When tetragonal AuIn2Ti (P4/mmm, no. 123) is calculated with rev-vdW-DF2, the DOS near E_F (about ±0.2 eV) is 0.567 states/eV per atom and the average Fermi velocity is 4.250 10⁵ m/s. We ran SCAN on cubic Cu4InSn (F-43m, no. 216) (at the lattice parameters of InNbCu4) and found that its DOS near E_F (about ±0.2 eV) is 0.229 states/eV per atom. When rhombohedral Al2AsIn5Sb6 (R3m, no. 160) is calculated with GGA-PBEsol, the lowest zone-center optical phonon frequency (negative if imaginary) is 21.36 cm-1. When tetragonal NiPt2W (I-4m2, no. 119) is calculated with PET-OMat-S (machine-learned potential), the bulk modulus is 260 GPa.